Simulation summary

## amorphous Ga-Zn-O with Ga:Zn = 2:1, O atom (bonded to 2 Ga and 1 Zn; 3.46 Å from the defect) at interstitial H (charge -1; as a hydroxyl; nearest metals Ga at 2.2 Å, Ga at 2.2 Å, Zn at 2.4 Å, Ga at 2.9 Å and Ga at 3.1 Å)
DFT (r2SCAN) results
remark: such values missed their lab check; a learned potential made the glass; metals trap two of the electrons
quadrupole coupling C_Q of ¹⁷O: 4.75 MHz
field-gradient asymmetry η: 0.09